- C2 Si1 Ta1 (P3m1), (10-10) biaxial strain, ε = -0.5%: RPBE calculated bandgap 0.0 eV
- silicon: GW (G0W0@PBE) calculated bandgap 1.2 eV; vs lab value: band gap 1.12 eV (diamond structure)